{"formula": "Cl at the bcc Mo Σ3(110) twist grain boundary", "case": "segregation site: most compressed Mo, boundary area per solute atom = 0.84 nm²", "xc": "r²SCAN", "remark": "this method missed its lab check", "dopant or impurity segregation energy, bulk Mo substitutional site as zero (negative if trapped) [eV]": 0.01}